crystal  space group  method  largest screened d-shell local moment in the paramagnetic phase [μB]  largest instantaneous d-shell magnetic moment [μB]
Nb7BaO9  #123  PBEsol+DMFT  0.092  1.578